Simulation summary

We ran r²SCAN on WTeS₆ (space group P4/mmm) (remark: doubtful: it includes the strain energy of another functional's geometry) and found that its heat of formation is 0.48 eV/atom. We ran rigid-ion Morse (force field) on Ba₂ZrTiO₆ (space group P4/mmm) (+2% axial strain along [110] at fixed cross-section) and found that its E_strained − E_unstrained is 4.977 meV per atom and its applied uniaxial stress (σ > 0 for tension) is 5.630 GPa.